Crystal & Case & Functional & Remark & Transition level above valence band of Al0.25Ga0.75As (0/-1) [eV] & Transition level below conduction band of Al0.25Ga0.75As (0/-1) [eV] \\
\hline
As vacancy near the interface of Al0.25Ga0.75As strained in-plane to the GaAs(001) lattice & 5.0 Å from interface 1 on the Al0.25Ga0.75As side, at a site with 1 Al and 3 Ga nearest neighbours & HSE06 & one site in one model; a metastable level; includes a wider rearrangement of the stack; this method missed its lab check & 0.75 & 0.82 \\